ScCo3Al2 (P-3m1) was studied in DFT (r2SCAN), where its electrons per atom (filled shells, Sc 3d) equals 2.1, its band centre from the Fermi level (filled shells, Sc 3d) equals -2.25 eV, its electrons per atom (filled shells, Co 3d) equals 8.0, its band centre from the Fermi level (filled shells, Co 3d) equals -1.62 eV, its electrons per atom (filled shells, Al 3p) equals 2.4 and its band centre from the Fermi level (filled shells, Al 3p) equals -3.41 eV.